1. Hg$_{2}$SeTe in Pmn2$_{1}$, (110) face, 4.0 Å film: r²SCAN ionization energy 5.61 eV
2. Mo$_{2}$MgCaO$_{8}$ in P422: SCAN+rVV10 electron band mass 2.03 m0